Calculated properties

When MgIrLi2 [I4/mmm] is calculated with DFT (LDA) (remark: doubtful), the near-Fermi-level density of states (DOS, window half-width ≈ 0.2 eV) is 0.476 states/eV per atom and the average vF is 4.458 10⁵ m/s.